Simulation summary

DFT-PBEsol run on trigonal Te (space group P3121) finished: compression modulus = 37 GPa; vs experiment: bulk modulus = 23.3 GPa (298 K)